DFT results

At the DFT (PBEsol) level, the point defect In_{Ga} in Ca5PdGa2 (No. 69) (sublattice concentration 1/8) shows a density of electronic states g(E) within roughly 0.4 eV on either side of the Fermi level of 0.774 states/eV per atom.
At the PBEsol+D3(BJ) level, the (100) surface of Ga5P2As2Sb (C2) (8.9 Å film) (remark: doubtful: it includes the strain energy of another functional's geometry) shows a surface energy per unit area of 1.24 J m-2.